Computed values

r²SCAN gives MgPdAu4 (#12) an atomic volume of 16.9 Å^3/atom.